Simulation summary

Within r2SCAN+rVV10, PaSb (Pm-3m) is found to have a mass density of 11.04 g/cc, an E_hull (compound itself excluded from the hull) of 48 meV atom⁻¹, a cohesive energy of the solid of 5.30 eV atom⁻¹ and a density of states at the Fermi level of 2.13 per eV per atom.
Sn2Zr6O (Fm-3m) was studied in r²SCAN, where its mass density equals 7.35 g/cc, its cohesive energy of the solid equals 5.73 eV atom⁻¹ and its density of states at the Fermi level equals 1.042 per eV per atom.
Within GGA-PBEsol, BePtLaO (P4/nmm) is found to have a mass density of 8.92 g/cc, an E_hull (compound itself excluded from the hull) of 121 meV atom⁻¹ and a density of states at the Fermi level of 0.24 per eV per atom.
Within r²SCAN, Al4Zn4CdMg3Na4S16 (I-4) is found to have a mass density of 2.73 g/cc, an E_hull (compound itself excluded from the hull) of 37 meV atom⁻¹ and a cohesive energy of the solid of 3.72 eV atom⁻¹.
Within r²SCAN, IrMgY (P-62m) is found to have a mass density of 8.27 g/cc, an E_hull (compound itself excluded from the hull) of 8 meV atom⁻¹, a cohesive energy of the solid of 5.02 eV atom⁻¹ and a density of states at the Fermi level of 0.43 per eV per atom.
AlFeNaKO4 (P41) was studied in r2SCAN+U, where its mass density equals 3.05 g/cc.
Nb8CoSi3 (P4/mcc) was studied in r²SCAN, where its mass density equals 7.62 g/cc, its E_hull (compound itself excluded from the hull) equals 21 meV atom⁻¹, its cohesive energy of the solid equals 6.34 eV atom⁻¹ and its density of states at the Fermi level equals 0.63 per eV per atom.
In6Ni6Sc (P6/mmm) was studied in r²SCAN, where its mass density equals 8.65 g/cc, its E_hull (compound itself excluded from the hull) equals 77 meV atom⁻¹, its cohesive energy of the solid equals 3.79 eV atom⁻¹ and its density of states at the Fermi level equals 0.58 per eV per atom.
weberite-type TaY3O7 (C2221) was studied in r²SCAN, where its mass density equals 6.35 g/cc, its E_hull (compound itself excluded from the hull) equals -12 meV atom⁻¹ and its cohesive energy of the solid equals 7.37 eV atom⁻¹.
In the lab, Ta2Si (tetragonal, I4/mcm) shows a density of 13.54 g/cm³ (X-ray density). Within r²SCAN, ditantalum silicide (P63/mmc) is found to have a mass density of 12.92 g/cc, an E_hull (compound itself excluded from the hull) of 518 meV atom⁻¹, a cohesive energy of the solid of 6.95 eV atom⁻¹ and a density of states at the Fermi level of 0.81 per eV per atom.
YSr2Tl3O8 (Pmc21) was studied in r²SCAN, where its mass density equals 8.18 g/cc, its E_hull (compound itself excluded from the hull) equals 6 meV atom⁻¹ and its cohesive energy of the solid equals 4.64 eV atom⁻¹.
Within r²SCAN, Cu2Mg3S4 (P42/nmc) is found to have a mass density of 3.06 g/cc, an E_hull (compound itself excluded from the hull) of 73 meV atom⁻¹ and a cohesive energy of the solid of 3.87 eV atom⁻¹.
Within r²SCAN, Ga3Hf4Lu2N3 (Cmcm) is found to have a mass density of 11.33 g/cc, an E_hull (compound itself excluded from the hull) of 73 meV atom⁻¹, a cohesive energy of the solid of 6.01 eV atom⁻¹ and a density of states at the Fermi level of 0.30 per eV per atom.
VMgO2 (Fd-3m) was studied in r²SCAN, where its mass density equals 4.65 g/cc and its cohesive energy of the solid equals 5.61 eV atom⁻¹.
Sc4CN3 (P4/mmm) was studied in r²SCAN, where its mass density equals 4.14 g/cc, its E_hull (compound itself excluded from the hull) equals 116 meV atom⁻¹, its cohesive energy of the solid equals 6.43 eV atom⁻¹ and its density of states at the Fermi level equals 0.30 per eV per atom.
strontium hexagallate (P63/mmc) was studied in r²SCAN, where its mass density equals 6.15 g/cc, its E_hull (compound itself excluded from the hull) equals -3 meV atom⁻¹ and its cohesive energy of the solid equals 4.98 eV atom⁻¹.
AlCo4Fe5 (P4/mmm) was studied in r²SCAN, where its mass density equals 7.78 g/cc, its E_hull (compound itself excluded from the hull) equals 21 meV atom⁻¹, its cohesive energy of the solid equals 4.82 eV atom⁻¹ and its density of states at the Fermi level equals 0.29 per eV per atom.
Zn4Sb2O9 (P-3c1) was studied in r²SCAN, where its mass density equals 6.56 g/cc, its E_hull (compound itself excluded from the hull) equals 44 meV atom⁻¹ and its cohesive energy of the solid equals 4.02 eV atom⁻¹.
Within r²SCAN, InHf3B4 (P-6m2) is found to have a mass density of 11.18 g/cc, an E_hull (compound itself excluded from the hull) of 11 meV atom⁻¹, a cohesive energy of the solid of 6.66 eV atom⁻¹ and a density of states at the Fermi level of 0.24 per eV per atom.
Within r²SCAN, Ir3CoRe3W (P-6m2) is found to have a mass density of 20.26 g/cc, a cohesive energy of the solid of 7.19 eV atom⁻¹ and a density of states at the Fermi level of 0.562 per eV per atom.
Within r²SCAN, Ga2Mo4N (P4/mmm) is found to have a mass density of 9.19 g/cc, an E_hull (compound itself excluded from the hull) of 303 meV atom⁻¹, a cohesive energy of the solid of 4.72 eV atom⁻¹ and a density of states at the Fermi level of 0.76 per eV per atom.
Al4Pt2Ho3 (P-6) was studied in GGA-PBEsol, where its mass density equals 9.43 g/cc, its E_hull (compound itself excluded from the hull) equals 18 meV atom⁻¹ and its density of states at the Fermi level equals 0.54 per eV per atom.
Ti3Si (P42/n) was studied in r²SCAN, where its mass density equals 4.35 g/cc, its E_hull (compound itself excluded from the hull) equals 8 meV atom⁻¹, its cohesive energy of the solid equals 5.21 eV atom⁻¹ and its density of states at the Fermi level equals 0.69 per eV per atom.
YPd2O4 (I41/a) was studied in r²SCAN, where its mass density equals 7.35 g/cc, its E_hull (compound itself excluded from the hull) equals -20 meV atom⁻¹, its cohesive energy of the solid equals 5.19 eV atom⁻¹ and its density of states at the Fermi level equals 0.34 per eV per atom.
2H-strontium nickelate was studied in r²SCAN, where its mass density equals 5.44 g/cc, its E_hull (compound itself excluded from the hull) equals 17 meV atom⁻¹ and its cohesive energy of the solid equals 4.93 eV atom⁻¹.
ZrTi3Fe4Sb4 (P-43m) was studied in r²SCAN, where its mass density equals 7.09 g/cc, its E_hull (compound itself excluded from the hull) equals 52 meV atom⁻¹, its cohesive energy of the solid equals 4.42 eV atom⁻¹ and its density of states at the Fermi level equals 0.38 per eV per atom.
Within r²SCAN, ZnSc3O (Pm-3m) is found to have a mass density of 4.37 g/cc, an E_hull (compound itself excluded from the hull) of -53 meV atom⁻¹, a cohesive energy of the solid of 4.80 eV atom⁻¹ and a density of states at the Fermi level of 0.42 per eV per atom.
AlGaCu2O4 (P2/m) was studied in r²SCAN, where its mass density equals 5.75 g/cc, its E_hull (compound itself excluded from the hull) equals 8 meV atom⁻¹ and its cohesive energy of the solid equals 5.09 eV atom⁻¹.
In the lab, Ni3Al (L1_2, Pm-3m) shows a cohesive energy of 4.62 eV per atom. In the lab, Ni3Al (Pm-3m) shows a density of 7.5 g/cm³. Within r²SCAN, trinickel aluminide (Fm-3m) is found to have a mass density of 7.66 g/cc, an E_hull (compound itself excluded from the hull) of 73 meV atom⁻¹, a cohesive energy of the solid of 4.74 eV atom⁻¹ and a density of states at the Fermi level of 0.62 per eV per atom.
Measurements on ZrN (Fm-3m) find a density of 7.32 g/cm³ (cubic, 293 K) and a cohesive energy of 7.52 eV per atom (NaCl type). rock-salt ZrN (Fm-3m) was studied in r²SCAN, where its mass density equals 7.25 g/cc, its E_hull (compound itself excluded from the hull) equals 16 meV atom⁻¹, its cohesive energy of the solid equals 7.18 eV atom⁻¹ and its density of states at the Fermi level equals 0.32 per eV per atom.
SnBa9O10 (P21) was studied in GGA-PBEsol, where its mass density equals 6.14 g/cc and its E_hull (compound itself excluded from the hull) equals 24 meV atom⁻¹.
Within r²SCAN, K3CsGe9 (I4mm) is found to have a mass density of 3.60 g/cc, an E_hull (compound itself excluded from the hull) of 34 meV atom⁻¹ and a cohesive energy of the solid of 3.09 eV atom⁻¹.